First-principles data

We ran HSE06 hybrid DFT on EuCo4P3 [P4/mmm, no. 123] (with the lattice vectors of EuCu4P3) and found that its computed E_gap is 0.00 eV. We ran DFT-LDA on InZrN2 [R-3m, no. 166] (remark: doubtful: it includes the strain energy of another functional's geometry) and found that its energy relative to the P4/mmm ordering is 32.08 meV/atom.